DFT results

With r2SCAN+D3(BJ), we obtain for InAl2Ga3N6 in P1 a ΔEf of -0.92 eV/atom. Calculations on NaSnIrH6 in P3m1 with r2SCAN+rVV10 yield a ΔEf of -0.13 eV/atom.